{"formula": "bare WC(0001), ending in W", "case": "etch step HF(g) → F (on 1 W) + H (on 3 W) (HF breaking its H-F bond), 0.88 nm² slab cell", "xc": "r²SCAN+rVV10", "remark": "not checked against measurements", "activation barrier (from the adsorbed state) [eV]": 0.09, "transition-state energy (relative to the separated reactants) [eV]": -0.35, "reverse barrier [eV]": 1.61}
{"formula": "Al6Re", "sg": "Cmcm, No. 63", "case": "vacant Re site (Va_Re)", "xc": "RPBE + transition-state theory with r²SCAN vibrations", "remark": "the same calculation in r2SCAN missed its lab check on diffusion in compounds; a lower path may exist; may not be converged with the cell's size", "log10 of the defect's own diffusion coefficient in cm²/s at 300 °C (along a)": -35.4}
{"formula": "the gas-phase reaction BMe2(NEtMe) → BMe(NEtMe) + Me", "xc": "CCSD(T)//PBE0-D3(BJ)", "remark": "not checked against measurements", "bond dissociation enthalpy at 298 K [kJ/mol]": 422.7}
{"formula": "O vacancy close to the Si(001)/Al2O3 interface", "case": "in amorphous Al2O3, 5.4 Å from interface 1 (Al2O3 on the top Si(001) surface), site bonded to 4 Al", "xc": "HISS", "remark": "one site in one model; one charge is only metastable; not converged with the cell's size; a lower structure may be missing; the same calculation in HSE06 missed its lab check", "transition level above valence band of Si (+2/+1) [eV]": 2.48, "transition level above valence band of Si (+2/0) [eV]": 1.86}
{"formula": "Cl-passivated Si(001)-(2×1) with one Ge atom immediately below the reaction site", "case": "reaction SiCl2(g) + Cl* → SiCl3* (insertion in a surface bond) at a surface Si atom, in-plane supercell area 2.36 nm²", "xc": "transition-state theory on ωB97M-V//r²SCAN+rVV10", "remark": "not checked against measurements", "log10 of the rate constant of crossing the barrier in s⁻¹ (from the adsorbed state, 800 °C)": 9.0}
{"formula": "the Σ21 (4-21)[11-2] symmetric tilt grain boundary in rock-salt TiC", "xc": "RPBE", "remark": "not checked against measurements", "grain boundary energy [J/m²]": 2.235}
{"formula": "α-cristobalite SiO2(101) surface with 4.9 single silanol groups per nm²", "case": "C atom (in C4H15HfN2O3Si; bonded to 3 H and N; C-N 1.45 Å) of the adsorbed product of the step Hf-O-H* + SiH(NMe2)3 → Hf-O-SiH(NMe2)2* + HNMe2 (earlier: HfCl4 binds at O-H and loses Cl as HCl, then H2O replaces the grafted group's Cl with OH, releasing HCl (three times)), adsorbed at a surface density of 0.61 × 10¹⁴ per cm²", "xc": "HSE06 ΔSCF on r²SCAN+rVV10 geometries", "remark": "its lab check passed, but had no case like this; the product may have lower forms", "core-level C 1s binding energy (from the vacuum level of the adsorbate-free surface, calibrated to one measured line) [eV]": 291.02}
{"formula": "polar Pca2₁ phase of HfO2 with 3.12 cat.% Ba and compensating vacancies on 1.56% of O sites", "case": "(111) epitaxial film, +2% biaxial strain, alloy modeled by one Hf31BaO63 SQS", "xc": "DFT-PBEsol", "remark": "not checked against measurements", "lattice constant a [Å]": 5.296, "lattice constant b [Å]": 5.063, "lattice constant c [Å]": 5.099}
{"formula": "non-crystalline Al2O3 with 7.2 surface OH groups per square nanometer", "case": "reaction SiMe(NMe2)3 → SiMe(NMe2)2* + NMe2* (SiMe(NMe2)3 = tris(dimethylamino)(methyl)silane), A = 1.11 nm², P = 10 Pa", "xc": "transition-state theory on rev-vdW-DF2//r²SCAN+rVV10", "remark": "this method missed its lab check on sticking probabilities; a lower path may exist; one patch of a glass that a learned potential made; the slab has a lower form; with estimated vibrations", "log10 of the rate constant of the reaction from the adsorbed state in s⁻¹ (250 °C)": -4.6}
{"formula": "pristine (001) facet of monoclinic-phase HfO2", "case": "ordered monolayer of the sulfonic acid C8H18O3S (R-SO3H → RSO3* + H*, R = octyl, H* on a surface anion), packing density 2.53 molecules/nm², 2 per supercell", "xc": "BEEF-vdW on rev-vdW-DF2 geometries", "remark": "this kind of calculation missed its lab check; such changes were mostly too negative; includes a rearrangement of the surface", "change in work function on coating (the step in the vacuum level, with no band bending) [eV]": -1.23}
{"formula": "bare W(110) slab", "case": "reaction Hf(NMe2)4 → C8H23HfN4* + H* (by C-H scission; Hf(NMe2)4 = tetrakis(dimethylamido)hafnium) at a full inhibitor layer of benzaldehyde (bound by benzaldehyde → C7H5O* + ½ H2; 2.0 per nm²), A = 1.48 nm², P = 10 Pa", "xc": "transition-state theory on rev-vdW-DF2//r²SCAN+rVV10", "remark": "not checked against measurements; with estimated vibrations", "Arrhenius activation energy of the reaction from the adsorbed state (250 °C) [eV]": 0.53, "log10 of the rate constant of the reaction from the adsorbed state in s⁻¹ (250 °C)": 8.0, "log10 of the reverse rate constant in s⁻¹ (250 °C)": 3.7, "log10 of the reaction probability per collision (250 °C)": -8.4}
{"formula": "a-InGaZnO4 cooled at a rate of 270 × 10¹² K/s", "case": "O atom (bonded to 1 In, 1 Ga and 2 Zn at 1.87 to 2.39 Å), melt-quench model no. 2, without defects", "xc": "LAK on r²SCAN geometries", "remark": "such values missed their lab check; a learned potential made the glass", "quadrupole coupling C_Q of ¹⁷O [MHz]": 1.60}
{"formula": "AlN(0001) with 75% of the surface Al atoms bearing NH2 and 25% bearing NH3", "case": "reaction N-H* + HfCp2Me2 → N-Hf(C5H5)2Me* + CH4 (HfCp2Me2 = bis(cyclopentadienyl)dimethylhafnium), in-plane cell area 1.00 nm²", "xc": "rev-vdW-DF2//r²SCAN+rVV10", "remark": "not checked against measurements; the polar slab has an unscreened field", "reaction energy (from the separated reactants to the adsorbed products) [eV]": -0.18, "reaction energy (from the separated reactants to the separated products) [eV]": 0.03, "reaction energy (from the separated reactants to the separated products, with the surface annealed) [eV]": -0.26, "desorption energy of the gaseous product [eV]": 0.22}
{"formula": "an adlayer of NH3 on Si-terminated hexagonal MoSi2(10-11)", "case": "1.07 nm² cell", "xc": "rev-vdW-DF2", "work function (0.9 per nm²) [eV]": 4.24, "mean Bader charge per adsorbate (0.9 per nm²) [e]": -0.01}
{"formula": "(111) face of silicon in which each topmost atom carries one OH", "case": "Cl atom (in Cl3Hf; bonded to Hf; one of 3 alike) of the adsorbed product of the step O-H* + HfCl4 → O-HfCl3* + HCl, adsorbed at a surface density of 0.87 × 10¹⁴ per cm²", "xc": "PBEsol ΔSCF on r²SCAN+rVV10 geometries", "remark": "not checked against measurements; an idealized termination; the product may have lower forms", "core-level Cl 2p3/2 binding-energy shift (relative to Cl bonded to Hf in gaseous HfCl4) [eV]": -3.13}
{"formula": "a free-standing (001) film of 6 cation layers cut from polar orthorhombic (Pca21) HfO2", "case": "polar axis c, 1×2 cell, with 2 × (OH⁻ added on the positive face and H⁺ added on the negative face), doped with 1 Nb for Hf and 1 N for O per 52 Å² cell, dopants in the outermost cation layer at the polarization's negative face", "xc": "r²SCAN+rVV10", "remark": "not checked against measurements; sensitive to the arrangement of H; the k-mesh can miss a band edge", "ionisation energy (polarization's positive face) [eV]": 6.77, "ionisation energy (polarization's negative face) [eV]": 6.99, "electron affinity (polarization's positive face) [eV]": 2.85, "electron affinity (polarization's negative face) [eV]": 3.08, "theoretical band gap (counting any surface states) [eV]": 3.91}
{"formula": "dimerized Ge(100)-(2×1) with each dimer atom's dangling bond saturated by one H", "case": "ordered monolayer of the alkene C6H12 (Ge-H* + R-CH=CH2 → Ge-CH2CH2R*, R = butyl), packing density 3.13 molecules/nm², 1 per supercell", "xc": "rev-vdW-DF2", "remark": "this kind of calculation missed its lab check; such tilts were far too large", "tilt of the tails from the surface normal [degrees]": 61}
{"formula": "gas-phase reaction GaH2(NEtMe) → GaH3 + MeN=CHMe", "xc": "transition-state theory on r²SCAN-D4//PBE0-D3(BJ)", "remark": "not checked against measurements; the saddle lies below the separated products", "log10 of the high-pressure rate constant in s⁻¹ (200 °C)": -1.6, "log10 of the high-pressure rate constant in s⁻¹ (300 °C)": 1.0, "log10 of the high-pressure rate constant in s⁻¹ (400 °C)": 2.8}
{"formula": "[Zn(C5H7O2)(H2O)4]⁺ in aqueous solution", "case": "octahedral, singlet, ligand bound by 2 carbonyl O; ligand, in any protonation state: acetylacetonate", "xc": "B3LYP-D4/C-PCM with no outer waters", "bond length from Zn to the ligand's carbonyl O [Å]": 2.031, "shortest bond length from Zn to water [Å]": 2.148, "longest bond length from Zn to water [Å]": 2.188}
{"formula": "amorphous carbon hydrogenated to 36 at.% H (model composition C96H54)", "case": "one HF molecule, at one cell's bottleneck, in a ring of 26 C atoms, centred 1.44 Å from the nearest atom of the undisturbed glass, closest contact H to C 1.64 Å, at the transition state", "xc": "r²SCAN+rVV10", "remark": "the glass is a bond-switching model", "harmonic wavenumber of the guest with the glass held still (highest mode) [cm-1]": 3130, "harmonic wavenumber of the guest with the glass held still (2nd highest mode) [cm-1]": 820, "harmonic wavenumber of the guest with the glass held still (3rd highest mode) [cm-1]": 610, "harmonic wavenumber of the guest with the glass held still (4th highest mode) [cm-1]": 400, "harmonic wavenumber of the guest with the glass held still (5th highest mode) [cm-1]": 240}
{"formula": "the reaction AlH2Cl* → AlHCl* + H* on Al/Rh-terminated RhAl(110)", "xc": "harmonic transition-state theory on RPBE//rev-vdW-DF2", "remark": "an earlier saddle may be higher", "log10 of the forward rate constant in s⁻¹ (200 °C)": 12.9, "log10 of the forward rate constant in s⁻¹ (300 °C)": 12.9, "log10 of the forward rate constant in s⁻¹ (400 °C)": 12.9, "log10 of the reaction probability per collision from the gas (300 °C)": 0.0}
{"formula": "N migration toward the interior of θ-CuAl2 at its Al-terminated (001) surface", "case": "1.4 N/nm², most stable site at depth ≤ 2.15 Å → most stable site at 2.15–5 Å depth", "xc": "rev-vdW-DF2 + harmonic transition-state theory", "remark": "not checked against measurements", "log10 of the rate constant in s⁻¹ (200 °C)": 4.8, "log10 of the rate constant in s⁻¹ (300 °C)": 6.2, "log10 of the rate constant in s⁻¹ (400 °C)": 7.3}
{"formula": "Zr (zirconium)", "sg": "P63/mmc, No. 194", "case": "interstitial N diffusion, along the axis of minimum mobility, little anisotropy", "xc": "PBEsol + harmonic transition-state theory on rescaled r²SCAN geometries and vibrations", "remark": "the same calculation in r2SCAN missed its lab check on diffusivities", "log10 of the diffusivity in m²/s (100 °C)": -39.3, "log10 of the diffusivity in m²/s (400 °C)": -24.4, "log10 of the diffusivity in m²/s (800 °C)": -17.6, "activation energy of diffusion (Arrhenius slope at 400 °C) [eV]": 2.46, "log10 of the diffusion prefactor D0 in m²/s (400 °C)": -6.0}
{"formula": "H3O⁺-assisted Si–O bond cleavage by H3PO4 in the low-k organosilicate cluster model Si(CH3)3-OSiH3 in aqueous solution", "case": "adduct-free direct pathway, 1 M etchant as a preformed complex, 3 added explicit waters", "xc": "LC-ωPBE-D3(BJ)/SMD//B3LYP-D4", "remark": "this method missed its lab check", "Gibbs energy barrier at 25 °C (largest rise from the reactants or any minimum reached first) [kJ/mol]": 85.1, "log10 of the Eyring rate per bond in s⁻¹ (25 °C, 1 mol/L of preassociated etchant)": -2.1}
{"formula": "aqueous cleavage of the Si-Si bond of SiH2-SiH2 in the ring SiH2(SiH2)3 (a cluster model of amorphous silicon) by F⁻", "case": "3 additional explicit water molecules, 1 M etchant, associative mechanism", "xc": "ωB97M-V/SMD//B3LYP-D4", "remark": "this method missed its lab check", "Gibbs energy of the fourth transition state relative to the separated reactants (H transfer, 25 °C) [kJ/mol]": 48.7, "Gibbs energy of the product complex relative to the separated reactants (25 °C) [kJ/mol]": -78.4}
{"formula": "the gas-phase dissociation CF3CHFCF3⁺ → CF3CHFCF2⁺ + F", "case": "parent molecule: 1,1,1,2,3,3,3-heptafluoropropane", "xc": "ωB97M-V//ωB97X-D3(BJ)", "remark": "not checked against measurements", "dissociation energy at 0 K [eV]": 1.68}
{"formula": "amorphous In2O3", "case": "O atom (bonded to 4 In; 3.49 Å from the defect) at an O vacancy (charge +2; the missing O was bonded to 3 In; nearest metals In at 2.4 Å, In at 2.6 Å, In at 2.8 Å, In at 3.8 Å and In at 3.9 Å)", "xc": "DFT-r2SCAN", "remark": "such values missed their lab check; a learned potential made the glass", "quadrupole coupling C_Q of ¹⁷O [MHz]": -2.14, "field-gradient asymmetry η": 0.21}
{"formula": "clean TiN(100) slab", "case": "C atom (in C3H7Cl2Si; bonded to 3 H and C) of reacted Si(nPr)Cl3 (split into C3H7Cl2Si (on Ti) and Cl (on Ti)), adsorbed at a surface density of 0.86 × 10¹⁴ per cm²", "xc": "RPBE ΔSCF on r²SCAN+rVV10 geometries", "remark": "not checked against measurements; other products may be lower", "core-level C 1s binding-energy shift (relative to C bonded to 3 H and C in gaseous Si(nPr)Cl3, after adding the adsorbate-free surface's work function) [eV]": -2.79}
{"formula": "the gas-phase dissociation WO2⁻ → WO + O⁻", "xc": "ωB97M-V//ωB97X-D3(BJ)", "remark": "not checked against measurements; a ground state's spin is unsure", "dissociation energy at 0 K [eV]": 7.27}
{"formula": "gas-phase dissociative ionization e⁻ + MoCpMe(CO) → MoCp(CO)⁺ + CH3 + 2 e⁻", "xc": "B2GP-PLYP-D3(BJ)//ωB97X-D3(BJ)", "remark": "not checked against measurements; a ground state's spin is unsure", "thermochemical threshold energy at 0 K [eV]": 8.79}
{"formula": "the reaction SiBrCl* → SiBr* + Cl* on Si-terminated TaSi2(10-12)", "xc": "harmonic transition-state theory on optB88-vdW//rev-vdW-DF2", "remark": "the same calculation in rev-vdW-DF2 missed its lab check on barriers; the saddle is mainly another motion than the bond's breaking", "log10 of the forward rate constant in s⁻¹ (200 °C)": 8.9, "log10 of the forward rate constant in s⁻¹ (300 °C)": 9.5, "log10 of the forward rate constant in s⁻¹ (400 °C)": 9.9, "log10 of the backward rate constant in s⁻¹ (300 °C, per site at unit coverages)": 4.2}
{"formula": "gaseous NbCl2", "xc": "PBE0-D3(BJ)", "dipole moment [D]": 0.68, "HOMO energy [eV]": -6.41, "theoretical HOMO-LUMO gap [eV]": 3.40, "zero-point energy [kJ/mol]": 4.9, "standard entropy at 298 K [J/(mol K)]": 307, "harmonic wavenumber of the strongest infrared band [cm-1]": 422}